{"formula": "cubic lithium strontium gallium telluride Li3SrGaTe4", "sg": "P-43m, No. 215", "xc": "PET-OMAD-S (machine-learned potential)", "remark": "without LO-TO splitting", "top optical phonon [cm⁻¹]": 368}
{"formula": "AlBNP", "sg": "P-6m2", "xc": "PET-OMat-S+D3(BJ) (machine-learned potential)", "remark": "without LO-TO splitting", "top optical phonon [cm⁻¹]": 1032}
{"formula": "cubic Pd-Mg compound PdMg2", "sg": "Fm-3m, No. 225", "xc": "rev-vdW-DF2", "remark": "without LO-TO splitting", "top optical phonon [cm⁻¹]": 257}
{"formula": "rock-salt TiN", "sg": "Fm-3m", "xc": "PBE", "remark": "without LO-TO splitting", "top optical phonon [cm⁻¹]": 505}
{"formula": "2H-silver", "xc": "PBEsol", "remark": "without LO-TO splitting", "top optical phonon [cm⁻¹]": 177}
{"formula": "WC-type vanadium carbide", "case": "under biaxial strain of -2% in the (0001) plane", "xc": "PBEsol", "remark": "without LO-TO splitting", "top optical phonon [cm⁻¹]": 590}
{"formula": "TaB", "sg": "Fm-3m", "case": "on the lattice of TaC", "xc": "SevenNet-l3i5 (machine-learned potential)", "remark": "without LO-TO splitting", "top optical phonon [cm⁻¹]": 623}
{"formula": "tetragonal copper gallium sulfide CuGa5S8", "sg": "P-42m, No. 111", "xc": "PBEsol", "remark": "without LO-TO splitting", "top optical phonon [cm⁻¹]": 395}
{"formula": "germanium selenide (GeSe)", "case": "atomically thin sheet, +4.8% uniaxial strain along the shortest lattice vector", "xc": "PET-OMAD-S (machine-learned potential)", "remark": "without LO-TO splitting", "top optical phonon [cm⁻¹]": 233}
{"formula": "rhombohedral lanthanum gadolinium hydride LaGdH6", "sg": "R-3m, No. 166", "xc": "PET-OMat-S (machine-learned potential)", "remark": "without LO-TO splitting", "top optical phonon [cm⁻¹]": 1118}
{"formula": "Hf5C2Ge2Sn", "sg": "R3m", "xc": "PET-MAD-S 1.6 (machine-learned potential)", "remark": "without LO-TO splitting", "top optical phonon [cm⁻¹]": 697}
{"formula": "AlBNAs", "sg": "R3m", "xc": "PBEsol", "remark": "without LO-TO splitting", "top optical phonon [cm⁻¹]": 864}
{"formula": "cubic V-Co-Pb compound VCo2Pb", "sg": "Fm-3m, No. 225", "xc": "PET-OMat-S (machine-learned potential)", "remark": "without LO-TO splitting", "top optical phonon [cm⁻¹]": 184}
{"formula": "tetragonal Ti2CTe2", "sg": "I4/mmm, No. 139", "xc": "r²SCAN+rVV10", "remark": "without LO-TO splitting", "top optical phonon [cm⁻¹]": 537}
{"formula": "D022 NbAl3", "sg": "I4/mmm", "case": "+1.5% shear strain between [110] and [001]", "xc": "PET-OMat-S (machine-learned potential)", "remark": "without LO-TO splitting", "top optical phonon [cm⁻¹]": 351}
{"formula": "ScPb2NbO6", "sg": "Amm2", "xc": "PBEsol", "remark": "without LO-TO splitting", "top optical phonon [cm⁻¹]": 733}